[r²SCAN+rVV10] Cl12ReTe2 in P-1, No. 2: nearest neighbours (Te–Cl) = 2.33 Å, nearest neighbours (Re–Cl) = 2.35 Å
[r²SCAN+rVV10] AuBa4Te3 in Pmmm, No. 47: volume = 41.8 Å³ per atom
[r²SCAN] Fe4Sc11 in Fm-3m, No. 225: states at the Fermi level = 0.59 per eV per atom
[r²SCAN] V4SiAs2 in I4/mcm: elastic constant (C11) = 209 GPa, elastic constant (C12) = 70.7 GPa, elastic constant (C13) = 35.6 GPa, elastic constant (C33) = 294 GPa, elastic constant (C44) = 90.1 GPa, elastic constant (C66) = 99.3 GPa